crystal	symmetry	system	theory	remark	result
intermetallic V2Al5(100) surface	P4/mbm, no. 127	9.0 Å thick film	revPBE	-	computed E_gap 0.00 eV
C2GeSi(11-20) surface	R3m, no. 160	9.5 Å thick film	AM05	doubtful: it includes the strain energy of another functional's geometry	specific surface energy 2.09 J/m²
InGa2Al3P6 (indium gallium aluminum phosphide)	Cm, no. 8	-	PET-OMat-S+D3(BJ) (machine-learned potential)	-	atomic volume 21.0 Å³/atom
intermetallic Co2NiAl(100) surface	I4/mmm, no. 139	5.3 Å thick film	DFT-PBEsol	-	near-Fermi-level density of states (DOS, window half-width ≈ 0.2 eV) 1.442 states/eV per atom; electron spin polarization in an energy window around EF -73.95 %; maximum atom-resolved spin moment 1.332 μ_B